Calculated properties

crystal  space group  system  method  remark  result  lab value
(11-20)-oriented CoTe surface  P6_3/mmc, #194  7.9-Å-thick slab  PBE  -  WF 4.56 eV  -
Mg6S4TeSe  P3, #143  -  PBEsol  -  bulk modulus K 51 GPa  -
BiInSb2Te6  Cm, #8  isolated sheet, thickness of 2 layers  PBE+D3(BJ)  doubtful  IP 5.02 eV  -
InGaAl3P2As3  Cm  -  MACE-MPA-0 (machine-learned potential)  -  longitudinal sound velocity vl (polycrystalline) 5.649 km s⁻¹; vt (polycrystal) 2.989 km s⁻¹; Debye temperature from elastic constants 347.8 K  -
Si5GeN8  Pm  neutral F interstitial, 28-atom cell  PBE  doubtful  total magnetic moment per cell 0.002 μB; maximum local spin moment 0.000 μB  -
theta-Al2O3  -  -  HSE06  -  calculated minimum vertical band gap 6.670 eV  Al2O3 (hR10, R-3c): band gap 8.7 eV (ceramic, >99% purity)
Sn4GeS3Te2  R3m  -  MACE-MPA-0 (machine-learned potential)  -  E_f -0.31 eV/atom  -
CdHgSe2  P3m1  (11-20) surface, 4.3 Å film  revPBE  doubtful: it includes the strain energy of another functional's geometry  E_surf 0.11 J m⁻²  -
BaSrNb2O6  Fm-3m  neutral O interstitial, 30-atom cell, from the pure elements  PBE  doubtful: it includes the strain energy of another functional's geometry  formation enthalpy -1.32 eV  -
(11-20)-oriented ordered AlP0.5Sb0.5 surface  P3m1, #156  6.1-Å-thick slab  PBEsol  -  mean NN distance 2.418 Å; geometric slab thickness excluding atomic radii 4.891 Å; shortest nearest-neighbor distance 2.319 Å  -
(111)-oriented K2WCl6 surface  Fm-3m, #225  5.8-Å-thick slab  PBE  -  mean density of states in a window of roughly ±0.2 eV centred on EF 1.373 states/eV per atom  -
beta-Ge3N4  P63/m  (0001) surface, 6.2 Å film  WC  -  conduction band minimum below the vacuum level 4.85 eV  -
Sc2Ge2Se2S3  P3m1  -  LDA  -  cell volume per atom 20.4 A^3/atom  -
(11-20)-oriented CuInSSe surface  P3m1, #156  6.0-Å-thick slab  PBE  -  E_surf 0.26 J m⁻²  -
(100)-oriented ordered Si1.5Ge0.5C surface  Imm2, #44  8.1-Å-thick slab  r2SCAN  doubtful: it includes the strain energy of another functional's geometry  E_surf 1.55 J m⁻²  -
ordered ZrGe0.5Si1.5O6  P2, #3  -  r2SCAN  -  E_f -2.96 eV/atom  -
As2Sb2Br3Cl3I6  -  sheet  MS2  doubtful: it includes the strain energy of another functional's geometry  mixing energy relative to isostructural AsSbCl3I3 and AsSbBr3I3 sheets 1.329 meV/atom  -
wurtzite MgSe  P63mc  (11-20) surface, 8.4 Å film  revTPSS  -  conduction band minimum below the vacuum level 3.16 eV  -
ordered SnS1.5Se0.5  Imm2, #44  As at the Se position, site fraction 1/4  r2SCAN  doubtful  total magnetic moment per cell 0.331 μB; maximum local spin moment 0.091 μB  -
Zn6S2Se3Te  Pm, #6  neutral Se interstitial, 24-atom simulation cell  r2SCAN  -  largest displacement of a host atom 1.135 Å  -
La4N3HF2  Pm, #6  -  PET-MAD-S 1.6 (machine-learned potential)  -  bulk modulus K 86 GPa  -
Al2CoCu  P4/mmm  -  PBE  -  mean density of states in a window of roughly ±0.2 eV centred on EF 0.485 states/eV per atom; Fermi velocity averaged over the Fermi surface 4.378 10⁵ m/s  -
Ti3IrSi4  Pm, #6  neutral missing Ti atom (site 2 of 3), 32-atom simulation cell  r2SCAN  -  mean outward relaxation of the nearest neighbours around the defect -0.110 Å; largest displacement of a host atom 0.162 Å  -
MgZn3S2Se2  P3m1  (11-20) surface, 10.0 Å film  HSE06@PBE  -  calculated band-gap energy 3.13 eV  -